| Compound | Space group | Case | Theory | Result |
|---|---|---|---|---|
| Cd2MgS5Zn2 | Imm2 | -1% equibiaxial strain in (001) | r2SCAN | mean atomic volume 22 Å³ per atom |
| Br6Ga2Pb | R3 | -3% equibiaxial strain in (0001) | HSE06+D3 | mean atomic volume 34 Å³ per atom |
| CdHg3Te4 | P-4m2 | on the lattice of MgHg3Te4 | N12 | wavenumber of the lowest-lying optical phonon at the Brillouin zone centre (negative if imaginary) 21.70 cm-1 |
| Au4Te2SeS | Cm | - | vdW-DF3-opt1 | near-Fermi-level density of states (DOS, window half-width ≈ 0.4 eV) 0.307 states/eV per atom |
| scheelite-type barium tungstate | - | under biaxial strain of -3% in the (001) plane, other dimensions fixed | GW (G0W0 from HSE06) | calculated Eg 7.5 eV |
| AgGaMg2O4 | I-42m | - | PBEsol | Debye temperature from elastic constants 387.6 K |
| LaPdGa | P-6m2 | - | r²SCAN+SOC | mean atomic volume 23 Å³ per atom |
| LaLi3Sb2 | P-3m1 | with the lattice vectors of Li3LaBi2 | LAK | calculated direct band gap 1.174 eV |